DFT results

crystal	symmetry	functional	remark	formation energy [eV per atom]
Mo3Ir4Co	Cmm2	r2SCAN+rVV10	-	-0.1
Ba2SrPbS4	P2/m	DFT-PBEsol	-	-1.8
Sc6P4SeS	C2	WC	doubtful: it includes the strain energy of another functional's geometry	-1.8
Y3Se4	R-3m	optB86b-vdW	doubtful: it includes the strain energy of another functional's geometry	-1.9
Na2TlAsO4	I-42m	RPA@r2SCAN	-	-1.7
Sc4BSb2	I4/mmm	hybrid DFT (HSE06)	doubtful: it includes the strain energy of another functional's geometry	-0.9
LiLa2O3H	Immm	RPA@r2SCAN	-	-2.7
NbPt2Ni	I4/mmm	RPA@r2SCAN	doubtful: it includes the strain energy of another functional's geometry	-0.6
W2GaC	R3m	DFT-PBEsol	-	0.0
Ge5Se6	R-3m	MS-B86bl	doubtful: it includes the strain energy of another functional's geometry	-0.1
Zn5HgO6	C2/m	MACE-MPA-0 (machine-learned potential)	-	-1.2
Si7Ge2Sn5	R3m	DFT-PBEsol	-	0.1
Ga4Al4Sb5As3	P3m1	PET-MAD-S 1.6+D3(BJ) (machine-learned potential)	-	-0.3
ordered In0.125Ga0.375Al0.5As	R3m	DFT-PBEsol	-	-0.3
HfTiNi2Cu2In2	I-4	DFT-PBEsol	-	-0.2
Hf2Zr7C6	P1	PET-OMAD-S (machine-learned potential)	-	-0.8